Relaxed structures from a DFT study of interstitial O near the interface of SiO2 on the polar faces of Al0.25Ga0.75N

They can include metastable forms and reference structures, such as a clean host or a free molecule. Learned potentials proposed many of the starting structures, and made any amorphous part.

A periodic cell (Al20Ga59H6N75O74Si33), relaxed in r2SCAN:
267
Lattice="11.4786 0 0 -0.4415 11.4701 0 0.8757 -0.6175 24.9292" pbc="T T T"
N 2.294 8.823 0.421
N 8.49 7.158 0.469
N 5.424 7.92 0.649
N 4.624 11.044 0.552
N 9.4 4.138 0.654
N 6.248 4.874 0.713
N 3.296 5.701 0.696
N 0.154 6.433 0.676
N 1.877 0.406 0.837
N 7.228 1.885 0.841
N 1.027 3.376 0.805
N 10.747 9.552 0.812
N 7.783 10.309 0.818
N 10.372 1.117 0.9
N 4.142 2.673 0.916
Ga 8.035 5.389 1.231
Ga 1.915 7.019 1.226
Ga 10.285 7.704 1.2
Ga 4.095 9.284 1.181
Al 1.043 10.058 1.244
Ga 6.79 0.068 1.324
Ga 3.745 0.827 1.276
Ga 11.151 4.682 1.301
Al 5.034 6.16 1.326
Ga 7.219 8.502 1.282
Al 0.589 1.641 1.43
Ga 9.014 2.376 1.382
Ga 2.785 3.941 1.365
Al 9.481 10.843 1.413
Ga 5.916 3.153 1.47
N 11.171 4.679 3.245
N 8.041 5.438 3.219
N 5.023 6.206 3.229
N 1.977 6.999 3.232
N 10.264 7.722 3.176
N 7.154 8.476 3.233
N 4.109 9.214 3.183
N 1.092 9.982 3.16
N 6.773 0.078 3.276
N 3.729 0.836 3.251
N 0.626 1.64 3.293
N 8.977 2.398 3.326
N 2.811 3.966 3.304
N 9.441 10.79 3.285
N 5.917 3.195 3.382
Al 3.284 5.713 3.757
Ga 0.139 6.476 3.824
Al 5.42 7.979 3.833
Al 2.379 8.772 3.83
Ga 10.777 9.499 3.84
Ga 1.949 0.324 3.851
Ga 10.325 1.117 3.91
Ga 7.216 1.861 3.947
Ga 4.133 2.63 3.905
Ga 1.03 3.431 3.909
Ga 9.399 4.2 3.907
Al 6.329 4.962 3.892
Ga 8.51 7.215 3.872
Ga 7.66 10.267 3.896
Ga 4.575 11.006 3.898
O 3.278 5.692 5.591
N 2.392 8.744 5.742
N 1.94 0.348 5.795
N 10.324 1.115 5.843
N 4.132 2.638 5.842
N 1.004 3.463 5.843
N 6.327 4.963 5.791
N 0.183 6.467 5.789
N 8.514 7.243 5.823
N 5.395 8.01 5.753
N 10.767 9.519 5.787
N 7.201 1.83 5.882
N 9.464 4.217 5.853
N 7.621 10.305 5.851
N 4.598 10.984 5.864
Al 1.971 6.945 6.212
Ga 8.991 2.401 6.448
Ga 10.297 7.755 6.446
Ga 1.044 10.037 6.437
Ga 9.428 10.786 6.443
Al 6.762 0.078 6.473
Ga 3.706 0.818 6.466
Ga 0.615 1.625 6.463
Ga 5.912 3.172 6.481
Ga 2.77 3.859 6.465
Al 11.208 4.729 6.453
Ga 8.105 5.457 6.511
Ga 5.121 6.274 6.544
Ga 7.177 8.514 6.49
Al 4.111 9.229 6.452
N 2.432 6.514 7.856
N 11.197 4.7 8.332
N 6.762 0.104 8.367
N 3.691 0.841 8.419
N 0.644 1.629 8.4
N 8.99 2.388 8.364
N 5.901 3.203 8.431
N 2.876 3.76 8.356
N 10.161 7.827 8.383
N 7.091 8.504 8.447
N 4.152 9.223 8.36
N 1.011 10.204 8.39
N 9.425 10.792 8.374
N 8.089 5.432 8.458
N 5.226 6.206 8.487
N 1.628 7.235 8.845
Al 1.947 0.431 9.049
Ga 10.32 1.115 8.976
Ga 7.235 1.891 9.026
Al 4.178 2.591 8.951
Ga 1.054 3.432 9.039
Ga 9.448 4.154 9.032
Ga 3.487 5.489 8.978
Ga 11.371 6.495 9.034
Ga 2.348 8.97 8.995
Ga 7.656 10.287 9.004
Ga 4.578 11.022 9.043
Ga 8.449 7.26 9.113
Ga 10.759 9.56 9.076
Al 6.41 4.908 9.151
Al 5.397 8.001 9.163
N 4.106 2.723 10.778
Al 1.855 6.999 10.784
N 10.31 1.134 10.879
N 9.44 4.108 10.941
N 3.221 5.726 10.896
N 2.362 8.797 10.919
N 7.691 10.297 10.92
N 1.989 0.43 11.001
N 7.268 1.918 10.974
N 1.002 3.344 10.978
N 11.539 6.508 10.953
N 4.545 11.038 11.027
N 6.327 4.926 11.103
N 8.502 7.254 11.051
N 5.324 8.092 11.146
N 10.818 9.593 11.078
Ga 6.799 0.122 11.53
Ga 3.809 1.01 11.531
Ga 9.43 10.844 11.54
Al 0.557 1.577 11.566
Al 9.028 2.379 11.566
Ga 5.83 3.083 11.59
Ga 2.764 3.938 11.624
Ga 11.204 4.699 11.568
Ga 1.159 10.095 11.602
Ga 8.167 5.416 11.677
Ga 7.196 8.547 11.695
Al 3.934 9.368 11.72
Ga 4.944 6.221 11.773
Ga 10.303 7.758 11.801
O 5.075 1.977 13.04
H 2.856 3.861 13.143
O 11.728 0.984 13.183
O 2.746 9.825 13.182
O 6.958 -0.039 13.302
O 9.314 2.14 13.259
O 11.397 5.045 13.328
H 10.391 7.941 13.317
O 8.701 5.26 13.393
O 7.507 8.932 13.462
O 4.95 6.043 13.602
O 9.106 11.043 13.718
Si 10.308 1.091 13.961
Si 7.518 10.428 14.041
Si 10.081 5.207 14.221
Si 5.201 2.267 14.653
O 3.26 7.702 14.665
Si 3.045 9.291 14.726
O 6.385 3.402 14.788
Si 4.127 6.358 14.955
O 4.472 9.982 14.984
O 3.721 2.711 15.139
O 10.108 6.531 15.197
O 10.11 3.984 15.277
O 2.993 5.225 15.255
O 10.627 1.446 15.504
O 5.598 1.007 15.571
O 6.981 10.521 15.575
O 1.141 3.238 15.695
Si 2.68 3.743 15.822
O 7.765 5.567 15.92
O 1.917 9.584 15.855
Si 5.425 10.919 15.883
Si 11.058 2.941 16.033
Si 7.127 4.052 16.089
O 5.061 6.569 16.312
Si 8.96 6.654 16.309
O 8.651 8.255 16.544
O 10.924 9.671 16.662
O 8.122 2.975 16.778
O 5.924 4.258 17.162
Si 0.975 9.409 17.175
O 2.975 3.764 17.393
Si 9.48 9.39 17.372
O 4.965 10.583 17.385
O 10.624 3.037 17.604
Si 5.59 5.765 17.653
O 8.605 10.73 17.676
O 9.476 6.17 17.769
O 1.074 7.941 17.91
Si 9.069 2.95 18.106
O 1.435 10.542 18.264
O 6.916 6.277 18.493
Si 3.132 4.613 18.736
O 4.379 5.652 18.709
Si 5.395 -0.445 18.934
O 8.901 1.579 18.925
Si 8.423 5.773 18.936
O 9.905 8.909 18.869
Si 8.482 0.032 19.01
O 1.826 5.542 18.958
O 4.486 0.893 19.117
O 8.575 4.16 19.086
O 6.91 -0.046 19.249
Si 1.38 7.064 19.265
Si 1.692 -0.359 19.783
O 3.404 3.448 19.814
O 4.457 9.725 19.792
O 2.101 1.194 19.976
O 2.592 7.821 20.02
Si 3.587 1.867 20.073
Si 9.976 9.833 20.21
O 11.202 10.876 20.22
O 8.894 6.498 20.3
O 11.576 6.865 20.259
O 8.671 10.763 20.311
Si 3.273 9.112 20.714
O 2.166 10.287 20.831
Si 10.194 7.111 21.051
O 10.077 8.702 21.339
O 4.347 1.901 21.496
O 5.792 -0.268 22.053
O 3.652 8.659 22.238
Si 5.255 1.145 22.57
O 10.121 6.437 22.56
O 6.162 8.62 23.113
O 5.353 4.161 23.214
O 1.554 7.299 23.213
O 8.787 4.087 23.345
O 11.493 4.246 23.259
O 2.756 4.692 23.319
O 6.456 1.915 23.352
O 10.196 1.893 23.352
O 7.405 6.233 23.367
O 8.208 -0.579 23.541
O 1.551 0.867 23.462
O 4.689 6.59 23.508
Si 2.693 8.369 23.529
Ga 6.023 10.355 23.488
Ga 1.187 5.559 23.644
O 8.736 8.309 23.552
O 10.342 10.331 23.592
O 4.136 0.629 23.708
Ga 7.029 3.697 23.693
Si 8.961 6.723 23.657
O 1.99 9.847 23.66
Ga 11.285 0.575 23.846
Si 10.212 3.439 23.764
Si 4.209 5.06 23.816
Si 6.159 7.222 23.799
Si 2.717 -0.068 24.004
Si 8.869 9.84 23.973
H 8.068 1.238 24.744
H 1.921 2.74 24.709
H 11.562 9.032 24.721
H 5.128 2.092 24.833

A periodic cell (Al20Ga59H6N75O74Si33), relaxed in r2SCAN:
267
Lattice="11.4786 0 0 -0.4415 11.4701 0 0.8757 -0.6175 24.9292" pbc="T T T"
N 2.278 8.82 0.428
N 8.473 7.165 0.48
N 4.6 11.047 0.582
N 9.383 4.145 0.667
N 6.222 4.88 0.737
N 3.286 5.692 0.695
N 0.131 6.429 0.669
N 5.402 7.919 0.679
N 1.859 0.421 0.841
N 1.016 3.386 0.832
N 10.711 9.55 0.802
N 7.757 10.317 0.825
N 10.356 1.125 0.908
N 7.204 1.89 0.862
N 4.117 2.677 0.946
Ga 8.013 5.394 1.245
Ga 1.896 6.996 1.218
Ga 10.275 7.699 1.214
Ga 4.075 9.283 1.203
Al 1.006 10.07 1.208
Ga 6.769 0.072 1.348
Ga 3.722 0.832 1.307
Ga 11.134 4.688 1.324
Ga 7.204 8.506 1.297
Al 0.572 1.651 1.444
Ga 8.995 2.382 1.393
Ga 2.771 3.957 1.416
Al 5.003 6.161 1.371
Al 9.457 10.85 1.415
Ga 5.892 3.158 1.495
N 1.038 10.001 3.119
N 8.021 5.44 3.235
N 1.952 6.976 3.187
N 10.266 7.71 3.195
N 7.154 8.481 3.246
N 4.079 9.207 3.235
N 6.749 0.079 3.301
N 3.71 0.836 3.285
N 0.608 1.642 3.307
N 8.957 2.399 3.337
N 11.153 4.679 3.269
N 4.996 6.216 3.276
N 9.412 10.802 3.287
N 5.893 3.2 3.409
N 2.797 3.984 3.35
Al 2.304 8.749 3.723
Ga 10.739 9.502 3.834
Ga 1.925 0.318 3.855
Ga 10.308 1.121 3.922
Ga 4.108 2.641 3.944
Ga 1.017 3.431 3.938
Ga 9.379 4.202 3.919
Al 6.307 4.97 3.921
Al 3.247 5.742 3.892
Ga 0.154 6.466 3.872
Ga 8.51 7.212 3.881
Al 5.427 7.982 3.874
Ga 7.642 10.272 3.914
Ga 4.553 11.003 3.926
Ga 7.196 1.869 3.961
N 1.871 8.722 5.554
N 1.925 0.361 5.807
N 6.32 4.973 5.819
N 3.226 5.756 5.796
N 0.158 6.396 5.849
N 8.561 7.218 5.836
N 5.542 8.016 5.784
N 10.658 9.528 5.783
N 10.313 1.12 5.86
N 7.194 1.855 5.899
N 4.112 2.636 5.886
N 0.992 3.446 5.871
N 9.431 4.202 5.867
N 7.599 10.319 5.878
N 4.623 11.022 5.902
Ga 2.782 3.957 6.448
Al 1.891 6.945 6.444
Ga 10.326 7.729 6.449
Ga 0.89 10.115 6.439
Al 6.787 0.128 6.498
Ga 3.691 0.828 6.493
Ga 0.611 1.64 6.471
Ga 8.98 2.403 6.461
Ga 5.892 3.191 6.492
Al 11.166 4.674 6.46
Ga 8.08 5.453 6.52
Ga 5.011 6.262 6.502
O 2.98 8.482 6.499
Ga 7.278 8.486 6.509
Ga 9.387 10.804 6.455
Al 4.503 9.314 6.623
N 11.189 4.653 8.346
N 6.797 0.126 8.397
N 3.696 0.882 8.447
N 0.669 1.573 8.416
N 8.996 2.385 8.382
N 5.879 3.23 8.45
N 2.826 3.913 8.387
N 1.915 6.927 8.365
N 10.304 7.767 8.403
N 1.094 10.09 8.384
N 9.462 10.77 8.394
N 8.053 5.443 8.477
N 5.08 6.26 8.506
N 7.191 8.478 8.479
N 4.328 9.273 8.5
Ga 2.455 8.76 8.84
Ga 10.33 1.104 8.984
Ga 7.232 1.923 9.042
Al 4.131 2.677 8.95
Ga 1.048 3.389 9.043
Ga 9.43 4.161 9.033
Ga 3.295 5.677 9.034
Ga 0.119 6.447 8.962
Ga 7.686 10.286 9.027
Al 1.979 0.364 9.05
Al 6.335 4.954 9.14
Ga 8.555 7.234 9.122
Ga 10.807 9.529 9.076
Ga 4.611 11.086 9.101
Al 5.497 7.996 9.221
N 4.104 2.732 10.788
N 2.4 8.704 10.807
N 10.323 1.121 10.889
N 9.454 4.104 10.944
N 0.169 6.489 10.886
N 7.717 10.293 10.947
N 2.013 0.389 11.002
N 7.278 1.924 10.993
N 1.013 3.31 10.99
N 3.228 5.726 11.022
N 6.335 4.935 11.104
Al 1.903 6.971 11.125
N 8.566 7.243 11.066
N 10.857 9.576 11.075
N 4.562 11.045 11.073
N 5.385 8.069 11.192
Ga 3.82 1.015 11.541
Ga 11.221 4.673 11.537
Ga 9.466 10.831 11.543
Ga 6.826 0.125 11.561
Al 0.574 1.539 11.572
Al 9.046 2.372 11.576
Ga 5.838 3.088 11.589
Ga 1.214 10.042 11.566
Ga 2.766 3.903 11.662
Ga 8.181 5.406 11.675
Ga 7.255 8.539 11.724
Al 3.968 9.333 11.651
Ga 4.993 6.209 11.824
Ga 10.362 7.739 11.762
O 5.082 1.98 13.045
O 2.672 9.727 13.097
O 11.74 0.954 13.192
H 2.814 3.79 13.181
O 6.992 -0.037 13.329
O 9.338 2.128 13.266
O 11.397 5.122 13.28
H 10.558 7.874 13.276
O 8.7 5.246 13.394
O 7.552 8.922 13.489
O 5.001 6.015 13.648
O 9.121 11.032 13.776
Si 10.325 1.078 13.978
Si 7.532 10.417 14.075
Si 10.091 5.228 14.204
O 3.303 7.704 14.626
Si 5.215 2.279 14.655
Si 3.012 9.283 14.675
O 6.394 3.418 14.776
O 4.392 10.076 14.887
Si 4.152 6.358 14.975
O 3.739 2.724 15.149
O 10.157 3.998 15.247
O 10.106 6.548 15.182
O 3 5.24 15.261
O 10.652 1.456 15.514
O 5.624 1.028 15.581
O 6.923 10.471 15.587
O 1.162 3.246 15.698
Si 2.697 3.754 15.831
O 1.897 9.548 15.818
O 7.761 5.589 15.903
Si 5.375 10.922 15.856
Si 11.078 2.954 16.031
Si 7.13 4.075 16.075
O 5.053 6.591 16.343
Si 8.957 6.668 16.295
O 8.644 8.266 16.523
O 10.928 9.657 16.643
O 8.139 3.006 16.751
O 5.928 4.273 17.151
Si 0.975 9.393 17.16
O 4.864 10.56 17.339
O 2.993 3.776 17.398
Si 9.482 9.393 17.351
O 10.63 3.058 17.597
O 8.628 10.749 17.63
Si 5.592 5.77 17.672
O 9.473 6.181 17.754
O 1.073 7.933 17.905
Si 9.071 2.965 18.09
O 1.44 10.533 18.239
O 6.921 6.285 18.498
O 4.388 5.644 18.733
Si 3.132 4.614 18.751
O 9.885 8.908 18.849
Si 5.363 -0.454 18.89
O 8.88 1.587 18.891
Si 8.431 5.782 18.931
Si 8.472 0.035 18.959
O 1.823 5.541 18.961
O 6.895 -0.074 19.144
O 4.484 0.9 19.095
O 8.579 4.169 19.076
Si 1.378 7.064 19.269
Si 1.681 -0.368 19.76
O 3.387 3.441 19.821
O 4.439 9.737 19.782
O 2.099 1.181 19.958
O 2.599 7.815 20.012
Si 3.583 1.859 20.066
Si 9.954 9.84 20.186
O 11.182 10.882 20.175
O 8.9 6.503 20.294
O 11.574 6.88 20.266
O 8.646 10.769 20.269
Si 3.262 9.113 20.712
O 2.135 10.27 20.817
Si 10.19 7.124 21.058
O 10.06 8.718 21.325
O 4.347 1.89 21.485
O 5.782 -0.269 22.068
O 3.64 8.668 22.235
Si 5.246 1.149 22.578
O 10.105 6.454 22.566
O 5.343 4.169 23.202
O 1.552 7.298 23.212
O 6.137 8.626 23.154
O 11.469 4.252 23.255
O 2.742 4.689 23.322
O 6.441 1.92 23.365
O 10.175 1.901 23.365
O 8.766 4.096 23.365
O 7.388 6.244 23.387
O 1.533 0.865 23.458
O 4.67 6.591 23.522
Si 2.691 8.367 23.533
Ga 6 10.363 23.516
O 8.183 -0.568 23.551
Ga 1.171 5.556 23.647
O 8.723 8.32 23.554
O 10.316 10.345 23.596
O 4.12 0.644 23.711
Ga 7.007 3.703 23.716
Si 8.945 6.734 23.669
O 1.989 9.849 23.68
Si 10.193 3.447 23.777
Si 4.196 5.054 23.823
Si 6.137 7.222 23.829
Ga 11.268 0.585 23.857
Si 2.705 -0.056 24.01
Si 8.844 9.85 23.982
H 1.923 2.76 24.736
H 11.505 9.019 24.711
H 8.039 1.243 24.765
H 5.088 2.097 24.862

A periodic cell (Al20Ga59H6N75O74Si33), relaxed in r2SCAN:
267
Lattice="11.4786 0 0 -0.4415 11.4701 0 0.8757 -0.6175 24.9292" pbc="T T T"
N 2.28 8.855 0.41
N 8.473 7.177 0.483
N 4.611 11.058 0.577
N 9.391 4.156 0.671
N 6.231 4.887 0.731
N 3.28 5.716 0.695
N 0.124 6.447 0.661
N 5.407 7.936 0.664
N 1.014 3.393 0.825
N 10.738 9.568 0.832
N 7.771 10.323 0.836
N 1.865 0.419 0.85
N 10.361 1.133 0.924
N 7.213 1.903 0.867
N 4.128 2.688 0.936
Ga 8.019 5.403 1.248
Ga 1.885 7.048 1.201
Ga 10.271 7.717 1.216
Ga 4.076 9.295 1.201
Ga 6.779 0.083 1.345
Ga 3.732 0.843 1.302
Ga 11.143 4.705 1.323
Al 5.013 6.175 1.346
Ga 7.2 8.514 1.301
Al 1.034 10.073 1.269
Ga 9.002 2.395 1.401
Ga 2.772 3.963 1.387
Al 9.47 10.857 1.432
Al 0.581 1.66 1.451
Ga 5.898 3.171 1.501
N 1.933 7.052 3.142
N 8.03 5.448 3.236
N 5.012 6.223 3.244
N 10.251 7.735 3.197
N 4.093 9.221 3.215
N 1.081 10.005 3.187
N 6.766 0.088 3.298
N 3.721 0.85 3.276
N 0.62 1.658 3.317
N 8.97 2.411 3.346
N 2.8 3.985 3.321
N 11.171 4.703 3.276
N 7.141 8.486 3.255
N 9.43 10.804 3.306
N 5.904 3.204 3.415
Al 3.252 5.752 3.782
Ga 0.155 6.505 3.842
Ga 1.943 0.341 3.871
Ga 10.321 1.131 3.925
Ga 1.037 3.452 3.937
Ga 9.396 4.215 3.921
Al 6.314 4.971 3.934
Ga 8.499 7.222 3.884
Al 5.406 7.976 3.86
Al 2.357 8.769 3.851
Ga 10.768 9.511 3.854
Ga 7.651 10.273 3.91
Ga 4.566 11.013 3.912
Ga 7.209 1.871 3.966
Ga 4.12 2.652 3.95
O 2.727 6.22 5.412
N 1.936 0.375 5.822
N 6.465 4.913 5.827
N 3.755 5.257 5.82
N 0.081 6.503 5.842
N 8.491 7.248 5.846
N 5.395 7.982 5.787
N 2.348 8.836 5.804
N 10.755 9.534 5.81
N 10.33 1.116 5.864
N 7.223 1.81 5.905
N 4.183 2.519 5.89
N 1.037 3.465 5.879
N 9.5 4.196 5.87
N 7.622 10.298 5.873
N 4.618 10.955 5.883
Al 1.71 7.189 6.45
Ga 9.42 10.793 6.449
Al 6.77 0.069 6.485
Ga 3.724 0.765 6.488
Ga 0.615 1.642 6.475
Ga 8.999 2.396 6.459
Ga 5.938 3.152 6.492
Ga 2.84 3.758 6.515
Al 11.217 4.715 6.454
Ga 8.162 5.442 6.529
Ga 10.235 7.78 6.463
Ga 7.159 8.508 6.499
Al 4.125 9.223 6.452
Ga 1.02 10.1 6.46
Ga 5.215 6.198 6.571
N 11.208 4.664 8.345
N 1.938 6.96 8.293
N 6.77 0.095 8.387
N 3.685 0.858 8.45
N 0.659 1.574 8.424
N 8.993 2.38 8.384
N 2.822 3.872 8.437
N 10.281 7.775 8.418
N 4.186 9.211 8.374
N 1.067 10.095 8.433
N 9.444 10.767 8.391
N 5.884 3.213 8.456
N 8.069 5.435 8.487
N 5.112 6.235 8.546
N 7.142 8.476 8.471
Ga 2.39 8.764 8.929
Ga 10.321 1.097 8.985
Ga 7.226 1.895 9.034
Al 4.146 2.644 8.97
Ga 9.443 4.155 9.035
Ga 3.3 5.665 8.993
Ga 0.117 6.458 8.953
Ga 7.669 10.275 9.013
Ga 4.575 11.023 9.041
Al 1.966 0.365 9.065
Ga 1.04 3.379 9.064
Ga 8.523 7.235 9.121
Ga 10.781 9.539 9.089
Al 6.357 4.927 9.164
Al 5.439 8.002 9.175
N 4.111 2.707 10.803
N 10.318 1.109 10.892
N 9.455 4.092 10.948
N 0.17 6.481 10.873
N 2.372 8.675 10.86
N 7.709 10.278 10.933
N 2.004 0.38 11.016
N 7.275 1.9 10.987
N 1.008 3.297 11.008
N 3.221 5.712 10.992
N 4.548 11.007 11.033
N 6.339 4.912 11.12
N 8.55 7.235 11.062
N 10.84 9.571 11.089
Al 1.894 6.939 11.191
N 5.357 8.071 11.163
Ga 6.81 0.1 11.536
Ga 3.819 0.984 11.527
Ga 11.217 4.664 11.541
Al 0.564 1.528 11.584
Al 9.039 2.357 11.573
Ga 5.842 3.064 11.604
Ga 1.191 10.041 11.593
Ga 9.447 10.823 11.551
Ga 2.772 3.885 11.654
Ga 8.182 5.397 11.679
Ga 7.233 8.53 11.705
Al 3.955 9.323 11.67
Ga 4.989 6.2 11.798
Ga 10.346 7.733 11.755
O 5.093 1.96 13.052
O 2.672 9.745 13.11
O 11.725 0.936 13.199
H 2.834 3.813 13.175
O 6.96 -0.075 13.307
O 9.324 2.119 13.266
O 11.415 5.146 13.275
H 10.56 7.847 13.267
O 8.719 5.255 13.393
O 7.54 8.901 13.474
O 4.989 6.027 13.626
O 9.1 11.023 13.765
Si 10.308 1.068 13.98
Si 7.514 10.396 14.06
Si 10.108 5.238 14.203
O 3.289 7.702 14.616
Si 5.224 2.271 14.658
Si 3.008 9.283 14.685
O 6.4 3.415 14.772
O 4.391 10.064 14.904
Si 4.148 6.357 14.962
O 3.748 2.719 15.151
O 10.174 3.996 15.229
O 3.001 5.234 15.248
O 10.119 6.55 15.189
O 10.639 1.451 15.514
O 5.635 1.022 15.586
O 6.923 10.46 15.578
O 1.169 3.228 15.687
Si 2.701 3.748 15.825
O 1.889 9.546 15.82
O 7.768 5.59 15.896
Si 5.379 10.916 15.863
Si 11.082 2.948 16.023
Si 7.136 4.076 16.07
O 5.054 6.588 16.327
Si 8.961 6.669 16.294
O 8.642 8.267 16.52
O 10.92 9.662 16.642
O 8.148 3.01 16.746
O 5.932 4.275 17.143
Si 0.966 9.399 17.163
O 4.878 10.559 17.349
O 2.987 3.783 17.394
Si 9.475 9.396 17.351
O 10.637 3.065 17.588
O 8.615 10.749 17.63
Si 5.593 5.772 17.661
O 9.476 6.184 17.753
O 1.068 7.94 17.91
Si 9.079 2.97 18.086
O 1.434 10.546 18.231
O 6.923 6.287 18.488
Si 3.132 4.619 18.747
O 4.388 5.649 18.721
O 9.88 8.913 18.849
Si 5.368 -0.447 18.899
O 8.893 1.591 18.885
Si 8.432 5.786 18.93
Si 8.473 0.043 18.961
O 1.825 5.548 18.961
O 4.479 0.902 19.096
O 8.583 4.172 19.071
O 6.896 -0.05 19.153
Si 1.379 7.071 19.272
Si 1.679 -0.359 19.755
O 3.393 3.447 19.815
O 4.449 9.74 19.788
O 2.094 1.192 19.953
O 2.603 7.822 20.01
Si 3.58 1.864 20.067
Si 9.953 9.845 20.186
O 11.182 10.885 20.172
O 8.902 6.506 20.292
O 11.576 6.885 20.268
O 8.647 10.775 20.269
Si 3.266 9.12 20.712
O 2.14 10.279 20.803
Si 10.19 7.129 21.059
O 10.059 8.723 21.325
O 4.34 1.892 21.487
O 5.785 -0.26 22.069
O 3.638 8.678 22.235
Si 5.244 1.154 22.58
O 10.107 6.461 22.567
O 6.15 8.637 23.13
O 5.339 4.174 23.213
O 1.542 7.32 23.213
O 11.472 4.258 23.252
O 2.741 4.714 23.314
O 6.442 1.928 23.36
O 10.178 1.907 23.375
O 8.77 4.101 23.363
O 7.394 6.254 23.38
O 1.537 0.895 23.484
O 4.68 6.604 23.511
Si 2.675 8.398 23.53
Ga 6.01 10.371 23.514
O 8.195 -0.561 23.562
Ga 1.166 5.574 23.641
O 8.73 8.331 23.558
O 1.971 9.878 23.644
O 10.33 10.351 23.607
O 4.121 0.65 23.716
Ga 7.01 3.71 23.714
Si 8.948 6.745 23.672
Si 10.197 3.455 23.779
Si 4.195 5.073 23.821
Si 6.144 7.239 23.814
Ga 11.273 0.594 23.872
Si 2.703 -0.046 24.018
Si 8.858 9.858 23.992
H 1.905 2.757 24.729
H 11.556 9.049 24.74
H 8.051 1.259 24.77
H 5.114 2.104 24.853
